Calculated properties

GGA-PBEsol run on Sc4Nb4Sn3Ge in I4mm finished: lowest optical phonon at the zone centre (negative if imaginary) = 80.09 cm⁻¹
r²SCAN run on rhombohedral ordered Ga0.8Al0.2P0.6As0.4 in R3m, No. 160, (10-10) biaxial strain, ε = +1.5% finished: lowest optical phonon at the zone centre (negative if imaginary) = 49.72 cm⁻¹, mean electronic relative permittivity = 9.767, long-wavelength refractive index (mean over directions) = 3.125
HSE run on monoclinic Au2AgNiIn2 in C2, No. 5, (010) biaxial strain, ε = +3% (remark: doubtful: it relaxed to a cell whose proportions differ from the given one's by over 8%) finished: lowest optical phonon at the zone centre (negative if imaginary) = 33.52 cm⁻¹
GGA-PBEsol run on hexagonal KInO2 in P63/mmc, No. 194 finished: lowest optical phonon at the zone centre (negative if imaginary) = 52.68 cm⁻¹, mean electronic relative permittivity = 3.966, long-wavelength refractive index (mean over directions) = 1.992, birefringence (extraordinary less ordinary index) = -0.186